{"compound": "Sn4GeTe5", "space_group": "No. 79", "method": "MS0", "calculated bandgap energy [eV]": 0.24}
{"compound": "Mg-Sc-Rh-Pt compound MgScRhPt", "space_group": "No. 216", "method": "vdW-DF-C09", "V/N [Å^3/atom]": 15.8}
{"compound": "TaPt3", "space_group": "Pmmn", "method": "HSE06", "density of states within about 0.4 eV of the Fermi energy [states/eV per atom]": 0.389, "VRH shear modulus G [GPa]": 98.03, "Young's modulus E in the Hill approximation [GPa]": 264.2, "Poisson's ratio (Hill)": 0.348, "longitudinal wave speed cL in a polycrystal [km/s]": 4.519, "polycrystalline transverse sound velocity [km/s]": 2.184}
{"compound": "cesium silver cadmium selenide CsAgCdSe2", "space_group": "No. 119", "system": "fixed CsAgCdTe2 cell", "method": "evGW0@r²SCAN", "strong-absorption onset (α = 10 μm⁻¹) [eV]": 2.980, "reflectivity R(λ = 589 nm) [%]": 18.01, "refractive index n (λ = 589 nm)": 2.446, "extinction coefficient at 589 nm": 0.243, "refractive index n (λ = 193 nm)": 2.264, "extinction coefficient at 193 nm": 1.359}